| Compound | Space group | System | Method | Remark | Result |
|---|---|---|---|---|---|
| orthorhombic Y3RhPd2In2Sn | Amm2 | (010) surface, film thickness 19.7 Å | r2SCAN meta-GGA | - | surface energy per unit area 1.4 J/m2 |
| Bi2Se2Te | - | P substituting for Se (6-fold site) in a sheet, 1 in 14 | DFT-LDA | - | calculated largest Eg near the Fermi energy 0.735 eV; calculated ε(lowest unoccupied) − ε(highest occupied) 0.000 eV |
| tetragonal AgZn4 | I4/m | (110) surface, film thickness 8.7 Å | SCAN+rVV10 | doubtful: it includes the strain energy of another functional's geometry | surface energy per unit area 1.3 J/m2 |
| monoclinic W2MoN3 | C2 | W_Mo[0] center, 36-atom simulation cell | r2SCAN meta-GGA | - | average displacement of first-nearest-neighbor atoms away from the defect site -0.032 angstrom; largest host-atom relaxation distance 0.036 angstrom |
| tetragonal La2Pd3IrSn4 | P-4m2 | Va_Sn[0] center (site 1 of 3), 30-atom simulation cell | rev-vdW-DF2 | doubtful: the cell's symmetry or starting geometry may have kept it from a lower structure | electronic density of states near the Fermi level (within about 0.4 eV) 0.659 states/eV per atom |
| tetragonal Sr4IrPt3Si4 | I-42m | - | PET-MAD-S 1.6 (machine-learned potential) | - | Debye temperature ΘD from the average sound velocity 167.3 K |
| BeZnS2 | - | (11-20)-cut slab, parent-cubic {110} orientation, thickness of about 7 Å, with replacement of the outermost sulfur by oxygen | HSE03 | - | calculated lowest direct band-gap energy E_dir 3.598 eV |
| monoclinic Sn2Se3Te | Pm | - | r2SCAN+D3(BJ) | - | length of lattice vector a 6.362 angstrom; unit-cell parameter b 3.908 angstrom; cell length c 6.743 angstrom |
| delta-Al3Ni2 | P-3m1 | Sb_Al center (6-fold site), 1 out of 18 | BEEF-vdW | - | electronic density of states near the Fermi level (within about 0.4 eV) 0.281 states/eV per atom |
| monoclinic Tl2HfCl4IBr | Cm | - | r2SCAN meta-GGA | - | calculated band-gap energy 3.4 eV |
| wadsleyite (Mg2SiO4) | Imma | C_Si center, 1 out of 8 | HSE06 hybrid DFT | doubtful: a label or description may not fit the structure that was computed | average distance from the dopant site to its 4 nearest neighbors 1.596 angstrom |
| InRhO3 perovskite | - | (001) surface, film thickness 10.5 Å | HSE03 | - | calculated band-gap energy 1.8 eV |
| tetragonal IrRh2 | I4_1/amd | (001) surface, film thickness 11.4 Å | optB88-vdW | - | electronic density of states near the Fermi level (within about 0.2 eV) 1.343 states/eV per atom |
| orthorhombic YTiPd6 | Pmm2 | - | r2SCAN meta-GGA | - | V/N 16 Å^3/atom |
| orthorhombic Ta4W3Ir | Pmmm | Hf_Ta center (next to 8 W), Hf doping level: 4.17% | HSE06 hybrid DFT | - | electronic density of states near the Fermi level (within about 0.4 eV) 0.421 states/eV per atom |
| cubic Cs2AgRhF6 | Fm-3m | (110) surface, film thickness 12.4 Å | MS1 | - | calculated band-gap energy 1.5 eV |